Q: What does SevenNet-0 (machine-learned potential) give for MnPt₄Co₃Ni in Imm2?
A: The compression modulus is 196 GPa.